monoclinic Li2KSb3S6 [No. 12] by r²SCAN shifted to the HSE06 gap => long-wavelength refractive index 2.91, ε_∞ 8.47, n(589 nm) 3.38, long-wavelength refractive-index anisotropy 0.356, birefringence at 589 nm 0.651, absorption threshold for vertical transitions at α = 1 μm⁻¹ 1.92 eV
Lu6Ge4O17 [P2/c] by r²SCAN shifted to the HSE06 gap => long-wavelength refractive index 1.82, ε_∞ 3.30, n(589 nm) 1.84, long-wavelength refractive-index anisotropy 0.008, birefringence at 589 nm 0.008, reciprocal dispersive power 54